Simulation summary

| Crystal | Symmetry | Case | Method | Remark | E<sub>step</sub> per period along the step [meV] | Step formation energy β per unit length [meV/Å] |
|---|---|---|---|---|---|---|
| Ir | Fm-3m | step along [001] on the (110) surface, unreconstructed, one layer high, from the vicinal (320) surface with terraces 6.8 Å wide | DFT (PBEsol) | the same calculation in r2SCAN+rVV10 missed its lab check | 319 | 83.2 |
| cubic titanium nitride | Fm-3m | [11-2]-oriented open step on the nitrogen-terminated (111) face, step one layer high on the unreconstructed (7 11 9) vicinal surface (terrace width 13.4 Å), edge termination ranked second in PBEsol energy at midway μ, least-coordinated atom N, 2-fold, same composition as bulk and terraces | RPBE on rescaled PBEsol geometries | the same calculation in r2SCAN+rVV10 missed its lab check; a single point with large forces left, so relaxing it would change the energy; may include a rearrangement that the flat terrace's cell can't make; the unreconstructed terrace may be unstable against steps | 782 | 149.2 |
| Co | Fm-3m | step along [011] on the (100) surface, unreconstructed, one layer high, from the vicinal (3 -1 1) surface with terraces 3.7 Å wide | RPBE on rescaled PBEsol geometries | the same calculation in r2SCAN+rVV10 missed its lab check | 161 | 64.0 |
| cubic nickel | Fm-3m | A-type step on the (111) surface, no reconstruction, monolayer-high, from the (557) vicinal surface with 12.0 Å wide terraces | r2SCAN+rVV10 on rescaled PBEsol geometries | this method missed its lab check | 471 | 191.9 |